DFT results

Q: What does ωB97M-V//ωB97X-D3(BJ) give for the gas-phase ion-pair formation e⁻ + Ru(CO)4(SMe2) → Ru(CO)4⁻ + Me2S⁺ + e⁻ (remark: not checked against measurements)?
A: The thermochemical threshold energy at 0 K is 7.93 eV.

Task: estimate the r2SCAN result for an extra Ge atom in organosilicate glass (SiCOH) with two methyl groups to three Si (mean over cells' lowest sites) (remark: not checked against measurements; the glass is a bond-switching model).
Answer: transition level above valence band (+2/+1) 1.68 eV and transition level above valence band (+1/0) 1.72 eV

Q: What does optB88-vdW//r2SCAN+rVV10 give for the reaction EtI → I* + C2H5* (EtI = iodoethane) on Cu(111) (clean surface) (surface cell area 0.88 nm²) (remark: not checked against measurements)?
A: The reaction energy (from the separated reactants to the adsorbed products) is -1.28 eV.

Q: What does HSE06 on r2SCAN geometries (VASP) give for Tl substituting for Si at the (111) coherent twin boundary in Si (elemental silicon) (space group Fd-3m) (in the q = -1 charge state) (remark: not checked against measurements)?
A: The segregation energy (on the site nearest the fault plane, negative if bound) is -0.084 eV.

Task: estimate the PBEsol on HSE06 geometries result for a substitutional C impurity at the Al site (C(Al)) in corundum (aluminum(III) oxide) (+3 charge state, S = 1, near-C1 symmetry).
Answer: net spin on all the Al atoms -0.02 electrons, net spin on all the C atoms 0.00 electrons and net spin on all the O atoms 2.02 electrons

Task: estimate the rev-vdW-DF2 result for the surface dissociation step PH2* + * → PH* + H* on Co/Si-terminated CoSi(100) (remark: this method missed its lab check).
Answer: activation barrier from the adsorbed reactant 0.32 eV

Q: What does a mean-field microkinetic model on r2SCAN+rVV10//rev-vdW-DF2 (worse than guessing on published processes) give for thermal ALD of RuSi on Ru/Si-terminated CsCl-type RuSi(110) from [RuCl2(CO)3]2, then SiH3N(CH3)2 (doses: 10 Pa for 2 s then 100 Pa for 10 s, with 5 s purges) (remark: this model missed its lab check; growth from the precursor alone may be false; the model has no sink for the precursor's carbon, so any that stays limits growth; some by-products' volatility is assumed; saturation is unsure, as dense layers rebuild the surface; no growth of RuSi, with solid C favoured; that may be false, as this functional puts deposition too far uphill; not yet steady)?
A: The net Ru growth per cycle (100 °C) is 0.11 atoms/nm² and the net Si growth per cycle (100 °C) is 0.15 atoms/nm².

Q: What does LDA + Kubo-Greenwood on PBEsol geometries give for germanium atoms randomly occupying silicon lattice sites in TiSi2 (titanium disilicide) (space group Fddd) (Si-site fraction 18%, overall site fraction 11.9/100, no phonons, direction-averaged) (remark: not checked against measurements; over 15% unsure, as the sampled cells differ; the extrapolation to zero broadening is over 20% unsure; may be somewhat high, as the method gives the perfect crystal a resistivity too)?
A: The residual resistivity is 4.3 μΩ cm and the residual resistivity per defect concentration is 0.36 μΩ cm per % of sites.

Task: estimate the ωB97M-V//ωB97X-D3(BJ) result for the gas-phase dissociation AsH(vinyl)⁺ → AsH⁺ + C2H3 (remark: not checked against measurements).
Answer: dissociation energy at 0 K 4.37 eV

Task: estimate the r2SCAN-D4//ωB97X-D3(BJ) result for the F-loss channel forming CF3CFBr⁻ in DEA to gaseous C2F5Br (parent molecule: bromopentafluoroethane) (remark: not checked against measurements).
Answer: thermochemical threshold energy at 0 K 2.81 eV

Task: estimate the CCSD(T)//PBE0-D3(BJ) result for the gas-phase reaction SiH2Cl2 + HF → SiHFCl2 + H2.
Answer: reaction enthalpy at 298 K -131.6 kJ/mol

Q: What does PBE0-D3(BJ)//ωB97X-D3(BJ) give for the gas-phase dissociative electron attachment e⁻ + Sn(tBu)(NMe2)3 → Sn(NMe2)3⁻ + tBu (remark: not checked against measurements)?
A: The thermochemical threshold energy at 0 K is -0.11 eV.